An O atom (bonded to C, and to Ru of the surface) of intact adsorbed MeCHO on Ru(0001) slab with an ordered (2×2) overlayer of O adatoms in threefold hcp positions (¼ monolayer) (coverage 0.99 × 10¹⁴ cm⁻²) was studied in r2SCAN+rVV10, where its O–C bond length equals 1.23 Å, its length of the O-Ru bond to the substrate equals 2.13 Å and its height h above the top non-H atom of the adsorbate-free slab equals 0.9 Å.
An O atom (in C8H8O2Ru; bonded to C, and to Hf of the surface) of the adsorbed product of the step Ru(chd)(CO)3 → Ru(chd)(CO)2* + CO (chd = 1,3-cyclohexadiene) on hydroxylated monoclinic HfO₂(1̄11) surface (2.3 terminal OH/nm², 2.3 bridging OH/nm²) (coverage 0.76 × 10¹⁴ cm⁻²) was studied in r2SCAN+rVV10 (remark: the product may have lower forms), where its O–C bond length equals 1.18 Å, its length of the O-Hf bond to the substrate equals 2.41 Å and its height h above the top non-H atom of the adsorbate-free slab equals 0.8 Å.
An O atom (in C11H20O2; bonded to C, and to Si of the surface; accepting an H bond from O) of reacted 2,2,6,6-tetramethyl-3,5-heptanedione (enol) (turned into C12H23O2 (with CH3 from the slab, on Si)) on amorphous SiO2 with 4.1 Si-CH3 per nm² (coverage 0.34 per nm²) was studied in r2SCAN+rVV10 (remark: one small patch, and a learned potential made the glass; other products may be lower), where its O–C bond length equals 1.45 Å, its length of the O-Si bond to the substrate equals 1.61 Å, its H···acceptor distance of the hydrogen bond accepted from O equals 1.75 Å and its height h above the top non-H atom of the adsorbate-free slab equals -0.7 Å.